Computed values

At the r2SCAN-D4//ωB97X-D3(BJ) level, the gas-phase ion-pair formation e⁻ + Et2S → CH3CH2SCH2CH2⁺ (rearranged) + H⁻ + e⁻ (parent molecule: diethyl sulfide) (remark: not checked against measurements) shows a thermodynamic threshold (T = 0 K) of 9.53 eV. At the B2GP-PLYP-D3(BJ)//ωB97X-D3(BJ) level, dissociative electron ionisation of an isolated SiH2(PH3) molecule into SiH(PH3)⁺, atomic hydrogen and 2 outgoing electrons (remark: not checked against measurements) shows a thermodynamic threshold (T = 0 K) of 9.95 eV. According to r2SCAN-D4//ωB97X-D3(BJ), dissociative attachment (e + GeI → Ge⁻ + I, gas phase) (remark: not checked against measurements) has a thermodynamic threshold (T = 0 K) of 1.59 eV. According to r2SCAN-D4//ωB97X-D3(BJ), the gas-phase ion-pair formation e⁻ + PhCF3 → C7H4F3⁺ (SMILES FC(F)(F)c1[c]cccc1) + H⁻ + e⁻ (parent molecule: trifluoromethylbenzene) (remark: not checked against measurements) has a thermodynamic threshold (T = 0 K) of 12.70 eV. At the PBE0-D3(BJ)//ωB97X-D3(BJ) level, the electron-impact fragmentation of RuBr(CO)4 gas into the cation Ru(CO)4⁺ and the atomic anion Br⁻ (remark: not checked against measurements) shows a thermodynamic threshold (T = 0 K) of 6.64 eV. At the ωB97M-V//ωB97X-D3(BJ) level, the gas-phase dissociative electron attachment e⁻ + AlMe(NHtBu) → AlMe + NHtBu⁻ (remark: not checked against measurements) shows a thermodynamic threshold (T = 0 K) of 1.82 eV. At the ωB97M-V//ωB97X-D3(BJ) level, the gas-phase dissociative electron attachment e⁻ + GeMe3(SiMe3) → GeMe2(SiMe3) + CH3⁻ (remark: not checked against measurements) shows a thermodynamic threshold (T = 0 K) of 3.22 eV. At the B2GP-PLYP-D3(BJ)//ωB97X-D3(BJ) level, the dissociative attachment process e + RuBr4 → Br + RuBr3⁻ in the gas phase (remark: not checked against measurements) shows a thermodynamic threshold (T = 0 K) of -1.23 eV. At the PBE0-D3(BJ)//ωB97X-D3(BJ) level, the electron-induced ion-pair dissociation of gaseous MoF5(SH) into SH⁺ and MoF5⁻ (remark: not checked against measurements) shows a thermodynamic threshold (T = 0 K) of 8.45 eV. At the r2SCAN-D4//ωB97X-D3(BJ) level, the electron-impact fragmentation of P(O)H2 gas into the cation P(O)H⁺ and the atomic anion H⁻ (remark: not checked against measurements) shows a thermodynamic threshold (T = 0 K) of 11.76 eV. According to PBE0-D3(BJ)//ωB97X-D3(BJ), electron-impact dissociative attachment of WF3(OH) gas forming WF2(OH) and F⁻ (remark: not checked against measurements; a ground state's spin is unsure) has a thermodynamic threshold (T = 0 K) of 2.05 eV. According to ωB97M-V//ωB97X-D3(BJ), the gas-phase ion-pair formation e⁻ + SnHEt → SnH⁻ + C2H5⁺ + e⁻ (remark: not checked against measurements) has a thermodynamic threshold (T = 0 K) of 9.01 eV. According to PBE0-D3(BJ)//ωB97X-D3(BJ), the gas-phase dissociative ionization e⁻ + SiMe(OMe) → SiMe + OCH3⁺ (rearranged) + 2 e⁻ (remark: not checked against measurements) has a thermodynamic threshold (T = 0 K) of 11.84 eV. According to PBE0-D3(BJ)//ωB97X-D3(BJ), the gas-phase ion-pair formation e⁻ + NbMe2 → NbMe⁺ + CH3⁻ + e⁻ (remark: not checked against measurements) has a thermodynamic threshold (T = 0 K) of 9.56 eV. According to ωB97M-V//ωB97X-D3(BJ), the dissociative attachment process e + RuBr2 → Br + RuBr⁻ in the gas phase (remark: not checked against measurements) has a thermodynamic threshold (T = 0 K) of 1.82 eV. At the r2SCAN-D4//ωB97X-D3(BJ) level, the gas-phase dissociative ionization e⁻ + SiMe3(NiPr2) → SiMe2(NiPr2) + CH3⁺ + 2 e⁻ (remark: not checked against measurements) shows a thermodynamic threshold (T = 0 K) of 13.66 eV. At the PBE0-D3(BJ)//ωB97X-D3(BJ) level, the reaction AcOH(g) + e⁻ → CH3CO⁺(g) + OH⁻(g) + e⁻ (parent molecule: acetic acid) (remark: not checked against measurements) shows a thermodynamic threshold (T = 0 K) of 10.08 eV. At the r2SCAN-D4//ωB97X-D3(BJ) level, the gas-phase dissociative ionization e⁻ + PhNO2 → C6H4NO2 (SMILES O=[N+]([O-])c1[c]cccc1) + H⁺ + 2 e⁻ (parent molecule: nitrobenzene) shows a thermodynamic threshold (T = 0 K) of 18.28 eV. According to CCSD(T)//ωB97X-D3(BJ), the electron-impact fragmentation of C2F5Cl gas into the cation C2F5⁺ and the atomic anion Cl⁻ (parent molecule: chloropentafluoroethane) (remark: not checked against measurements) has a thermodynamic threshold (T = 0 K) of 9.36 eV. At the PBE0-D3(BJ)//ωB97X-D3(BJ) level, the gas-phase electron-impact dissociative ionization COCl2 + e⁻ → O⁺ + CCl2 + 2e⁻ (remark: not checked against measurements) shows a thermodynamic threshold (T = 0 K) of 21.07 eV. According to CCSD(T)//ωB97X-D3(BJ), the reaction Ru(NH2)(g) + e⁻ → Ru(g) + NH2⁺(g) + 2e⁻ (remark: not checked against measurements; an atom's spin-orbit lowering may be too small) has a thermodynamic threshold (T = 0 K) of 13.77 eV. According to B2GP-PLYP-D3(BJ)//ωB97X-D3(BJ), the gas-phase dissociative ionization e⁻ + GeClI3 → GeI3⁺ + Cl + 2 e⁻ (remark: not checked against measurements) has a thermodynamic threshold (T = 0 K) of 10.99 eV. At the r2SCAN-D4//ωB97X-D3(BJ) level, dissociative electron ionisation of an isolated WOS2 molecule into WS2⁺, atomic oxygen and 2 outgoing electrons (remark: not checked against measurements) shows a thermodynamic threshold (T = 0 K) of 14.73 eV. At the B2GP-PLYP-D3(BJ)//ωB97X-D3(BJ) level, the gas-phase dissociative ionization e⁻ + Co(NH2)(chd) → Co(NH2)⁺ + chd + 2 e⁻ (chd: 1,3-cyclohexadiene) (remark: not checked against measurements; a ground state's spin is unsure; spin-contaminated) shows a thermodynamic threshold (T = 0 K) of 8.91 eV. At the r2SCAN-D4//ωB97X-D3(BJ) level, dissociative attachment of an electron to the isolated 1:1 pyridine adduct of CoCl2 to give the CoCl2⁻ anion and free pyridine (py: pyridine) (remark: not checked against measurements) shows a thermodynamic threshold (T = 0 K) of -1.19 eV. According to ωB97M-V//ωB97X-D3(BJ), the gas-phase ion-pair formation e⁻ + ZrCl2(OtBu) → ZrCl(OtBu)⁺ + Cl⁻ + e⁻ (remark: not checked against measurements) has a thermodynamic threshold (T = 0 K) of 8.06 eV. According to r2SCAN-D4//ωB97X-D3(BJ), the gas-phase dissociative ionization e⁻ + SnH3(NEt2) → SnH3 + NEt2⁺ (rearranged) + 2 e⁻ (remark: not checked against measurements) has a thermodynamic threshold (T = 0 K) of 7.48 eV. At the r2SCAN-D4//ωB97X-D3(BJ) level, the gas-phase dissociative ionization e⁻ + SnCl3(StBu) → SnCl2(StBu) + Cl⁺ + 2 e⁻ (remark: not checked against measurements) shows a thermodynamic threshold (T = 0 K) of 16.53 eV. At the ωB97M-V//ωB97X-D3(BJ) level, the gas-phase dissociative electron attachment e⁻ + Ru(allyl)(CO) → Ru(CO) + allyl⁻ (remark: not checked against measurements) shows a thermodynamic threshold (T = 0 K) of 2.36 eV. At the ωB97M-V//ωB97X-D3(BJ) level, electron-impact ion-pair formation from gas-phase B(CF3)3 yielding rearranged B(CF3)2⁺ and the CF3⁻ anion (remark: not checked against measurements) shows a thermodynamic threshold (T = 0 K) of 8.10 eV. At the CCSD(T)//ωB97X-D3(BJ) level, the gas-phase dissociative ionization e⁻ + N2 → N⁺ + N + 2 e⁻ (parent molecule: nitrogen) shows a thermodynamic threshold (T = 0 K) of 24.06 eV. At the CCSD(T)//ωB97X-D3(BJ) level, the gas-phase dissociative electron attachment e⁻ + AsF2Cl → AsF2 + Cl⁻ (remark: not checked against measurements) shows a thermodynamic threshold (T = 0 K) of -0.06 eV.